According to DFT-r2SCAN, In on Si's site at the threading edge (a-type) dislocation in SiC (space group P63mc) (4H polytype, Burgers vector 1/3⟨11-20⟩, line along [0001], glide plane (1-100), lowest core structure found, one defect per 10.1 Å of line) (remark: this method missed its lab check in Si; may not be converged with the cell's size; a better reconstructed core would probably bind less) has a defect–dislocation interaction energy, attraction counted as positive, Fermi energy 0.69 eV above the valence band edge of 3.43 eV and a defect–dislocation interaction energy, attraction counted as positive, Fermi energy 1.38 eV above the valence band edge of 3.09 eV.
According to DFT-r2SCAN, tin on the gallium sublattice at the Ga-core 30° Shockley partial dislocation in GaAs (space group F-43m, #216) (Burgers vector 1/6⟨112⟩, line along ⟨110⟩, glide plane (111), core structure: glide set, with its core atoms paired along the line, one defect per 16.0 Å of line) (remark: this method missed its lab check in Si; includes the potential of a charged line, which depends on the cell) has a defect–dislocation interaction energy, attraction counted as positive, Fermi energy 0.18 eV above the valence band edge of 0.61 eV and a defect–dislocation interaction energy, attraction counted as positive, Fermi energy 0.88 eV above the valence band edge of 0.61 eV.
According to DFT-r2SCAN, substitutional W on the Ge site at the 90° Shockley partial dislocation in Ge (space group Fd-3m, #227) (Burgers vector 1/6⟨112⟩, line along ⟨110⟩, glide plane (111), core structure: glide set, with the double-period reconstruction, one defect per 16.1 Å of line) (remark: this method missed its lab check in Si) has a defect–dislocation interaction energy at E_F = E_g/2 above the VBM, attraction counted as positive, charge -1 at the core and 0 in bulk of 0.92 eV and a defect–dislocation interaction energy at defect charge q = 0, with attraction counted as positive of 0.80 eV.